Simulation summary

rev-vdW-DF2 predicts that Ru(acac)2(CO)2 adsorbed on Ru(0001) precovered with 5.7 NH per nm² (1.59 nm² cell, acac: acetylacetonate) has a longest Ru-C bond length within the adsorbate of 2.11 Å.